compound & space group & case & theory & remark & result \\
\hline
InGaP2 & Cmmm & at 3 GPa & DFT-PBEsol & doubtful & mean electronic dielectric constant ε_∞ 9.979; directionally averaged long-wavelength refractive index 3.159 \\
Au4V3Nb5 & P1 & - & DFT-r2SCAN & - & theoretical density 11.65 g/cm3; average distance from each atom to its closest neighbor 2.700 Å; unit-cell edge length a 5.168 Å; length of lattice vector b 6.734 Å; lattice parameter c 6.995 Å; V–neighbour distance averaged over the 10 closest atoms 2.768 Å \\
LiAgIn2 & Fm-3m & - & DFT-r2SCAN & - & lowest Γ-point phonon frequency excluding acoustic modes (imaginary reported as negative) 95.61 cm^-1 \\
TiAs2O6H2 & P-3 & - & HSE06+D3(BJ) & - & volume 12 A^3/atom \\
SnPdPtMg & F-43m & - & HSEsol & - & bulk modulus K 148 GPa \\
potassium hexafluoroaurate & R-3 & using the RbAuF6 cell parameters & DFT-PBEsol & - & calculated E_gap 2.3 eV \\
TiCu2Ag2Te4 & I-42m & (001) in-plane biaxial strain of +1.5% & DFT-HSE06 & - & unit-cell edge length a 6.208 Å; lattice parameter c 12.85 Å; theoretical density 6.043 g/cm3; average distance from each atom to its closest neighbor 2.655 Å; shortest center-to-vertex distance in the Ti coordination polyhedron 2.636 Å; maximum distance from Ti to its first-shell neighbors 2.636 Å \\
Ag3Pt5 & Cmmm & - & PBEsol+SOC & - & electronic density of states near the Fermi level (within about 0.2 eV) 0.919 states/eV per atom \\
ordered Ga0.75Al0.25P0.5As0.5 & Fmm2 & - & DFT-HSE06 & - & calculated min. direct gap 2.077 eV \\
MgCsSbBr6 & P312 & - & HISS & - & volume 40 A^3/atom \\
Nb2Co & Fmmm & - & DFT-PBEsol & - & lowest Γ-point phonon frequency excluding acoustic modes (imaginary reported as negative) 123.4 cm^-1 \\
Au3Cu2 & C2/m & - & OFR2 & - & formation energy from the elements 0.0 eV per atom \\